With PBEsol on r2SCAN geometries, we obtain for the model's 2 N atoms bonded to four Ta and one Al in the electrode in a stack of a-Al2O3 between two TaN(001) contacts (remark: atoms' shifts narrowly missed their lab check; one small model of the interface; the stack has a lower, rebuilt form) an average N 1s core-level shift in the initial-state approximation, relative to the mean binding energy inside the electrode of -0.51 eV, a lowest initial-state N 1s chemical shift referenced to the mean peak position inside the electrode of -0.61 eV and a highest N 1s binding energy shift in the initial-state approximation, relative to the average binding energy in the electrode interior of -0.40 eV.

Calculations on Rh in Fm-3m (in shear on (110) along [001], other stresses relaxed) with r2SCAN (remark: run without spin, though a magnetic state lies lower at the highest stress; past the first instability in r2SCAN) yield a d(Rh–Rh) (most elongated Rh–Rh bond, shear strain γ = 31.5%) of 3.123 Å.